At the HSE level, ordered Sn2CTe0.5Se0.5 [P-6m2, hexagonal] shows a volume per atom of 20.0 Å³/atom.

According to GGA-PBEsol, Sc4Ga2O [I4/mmm] has a volume per atom of 18.0 Å³/atom.

At the GGA-PBEsol level, HgPb2Se4Sn [P2/m, monoclinic] shows a volume per atom of 26.4 Å³/atom.

According to r²SCAN, CuIn5 [P4/mmm, tetragonal] has a volume per atom of 23.2 Å³/atom.

At the rVV10 level, C4H4I2ZnN2 [Imma, orthorhombic] (at a pressure of 1.5 GPa) shows a volume per atom of 14.1 Å³/atom.

At the r²SCAN level, IrMnPt6 [I4/mmm, tetragonal] shows a volume per atom of 15.0 Å³/atom.

According to MACE-MPA-0 (machine-learned potential), Al2FeHgRh4 [P4/mmm, tetragonal] has a volume per atom of 14.7 Å³/atom.

At the AM05 level, CNb2 [P-3m1, trigonal] ((10-10) biaxial strain, ε = +1.5%) shows a volume per atom of 14.1 Å³/atom.